formula; space group; case; functional; result
TiP-type ZrAs; -; start: HSE06; G₀W₀@HSE06 with spin-orbit coupling; "energy margin of the topological classification (G0W0) 0.03 eV; E_inv (G0W0, negative for inverted bands) -2.16 eV"
Ca4Au3Sb; I4/mmm; -; G₀W₀@HSE06 with spin-orbit coupling; energy margin of the topological classification (G0W0) 0.70 eV